Sb3TeSe (P2/m)
functional: SG4
formation energy: -0.09 eV/atom